Computed values

When AgMg2InSe4 (Cm) is calculated with DD-r2SCANH with spin-orbit coupling, the smallest vertical gap relative to the band gap Eg, both from DD-r2SCANH is 0.00 eV.
We ran Ziman's formula (on r2SCAN's electron-phonon coupling, with PBEsol's spin-orbit correction) on Ti4WN4 (I4/m) and found that its (1/ρ)(dρ/dT) of the phonon-limited resistivity at 300 K in r2SCAN with any SOC correction is 0.438 % per K.